GGA-PBE run on Ga2SeS, nanosheet, uniaxial ε = +1% along the shortest lattice translation (remark: doubtful) finished: electron affinity = 3.96 eV
r²SCAN run on lead selenide, nanosheet finished: electron affinity = 2.93 eV
PW91 run on Hf3Se5Te, nanosheet, in-plane strain: +1.2%, biaxial finished: electron affinity = 4.95 eV
GGA-PBE run on calcium hydride bromide, nanosheet finished: electron affinity = 2.83 eV
GGA-PBEsol run on ZrSSe, nanosheet, in-plane strain: +2%, biaxial (remark: doubtful) finished: electron affinity = 5.09 eV
GGA-PBE run on Sn2STe, sheet, +4% biaxial strain in its plane finished: electron affinity = 3.62 eV
WC run on gallium telluride, nanosheet finished: electron affinity = 3.96 eV
LAK run on MoWS4, nanosheet, uniaxial ε = +2% along the shortest lattice translation finished: electron affinity = 4.17 eV
rVV10 run on Sn2Ge2SSe3, nanosheet (remark: doubtful) finished: electron affinity = 3.37 eV
HSE06@PBE run on W2Se3S, nanosheet, in-plane strain: -2%, biaxial finished: electron affinity = 3.21 eV
PBE0@PBE run on BiSb5Se3Te6, nanosheet, uniaxial ε = +1.5% along the shortest lattice translation finished: electron affinity = 4.03 eV
vdW-DF-cx run on Pb2SSe, sheet, +2% biaxial strain in its plane (remark: doubtful) finished: electron affinity = 3.17 eV
HSE06@PBE run on ZrNBr, sheet, +2% biaxial strain in its plane finished: electron affinity = 4.16 eV
revPBE run on molybdenum diselenide, nanosheet, in-plane strain: +2%, biaxial finished: electron affinity = 4.11 eV
r²SCAN run on InGaS2, sheet, +2% biaxial strain in its plane (remark: doubtful) finished: electron affinity = 4.42 eV
LDA run on PtSnS2Se2, nanosheet, uniaxially strained in-plane by +1%, normal to a shortest lattice vector (remark: doubtful) finished: electron affinity = 4.83 eV
GGA-PBEsol run on In2SeS, nanosheet (remark: doubtful) finished: electron affinity = 4.54 eV
HSE06@PBE run on W2MoS6, nanosheet finished: electron affinity = 3.60 eV
HSE06@PBE run on Mo2W2Se3STe4, nanosheet (remark: doubtful) finished: electron affinity = 3.89 eV
SCAN run on WTe2, sheet, +3% uniaxial strain along a shortest lattice vector, other dimensions held finished: electron affinity = 3.86 eV
revPBE run on SnSiSSe3, nanosheet, in the SnGeSSe3 lattice (remark: doubtful) finished: electron affinity = 5.66 eV
PBE+U run on NiBrI, nanosheet (remark: doubtful) finished: electron affinity = 3.65 eV
GGA-PBE run on gallium selenide, nanosheet, uniaxially strained in-plane by +3%, normal to a shortest lattice vector finished: electron affinity = 4.22 eV
GGA-PBEsol run on W3MoSe8, nanosheet, in-plane strain: +3%, biaxial finished: electron affinity = 4.02 eV